Computed values

Tl3BSe3 (space group P63/m), (10-10) surface by r2SCAN meta-GGA → surface formation energy 0.03 J/m2
MgNiP$_2$O$_7$ (space group P1) by r2SCAN+U → maximum longitudinal piezoelectric constant e$_{33}$ 0.82 C/m2, piezoelectric charge coefficient d$_{33}$ along the direction of its maximum 8.1 pC/N, highest piezoelectric charge constant in shear 18.3 pC/N, piezoelectric d coefficient for hydrostatic loading 2.0 pC/N, maximum effective transverse piezoelectric coefficient e$_{31}$,f 1.27 C/m2
BeAlCrO4 (space group Pnma), temperature: 600 by r2SCAN+U → 4-phonon to total scattering rate ratio τ$_{4ph}$⁻¹/τ$_{tot}$⁻¹ for heat-carrying modes (phonon BTE, r2SCAN+U, 600 K) 3.7 %, mean free path at which the normalized cumulative κ$_{ph}$ reaches 0.5 at 600 K in r²SCAN+U BTE calculations 33.3 nm
CsSbO3 (space group Fd-3m) by HSE06 hybrid DFT → theoretical minimum direct band gap 1.81 eV, bandgap calculated with spin–orbit coupling (SOC) 1.73 eV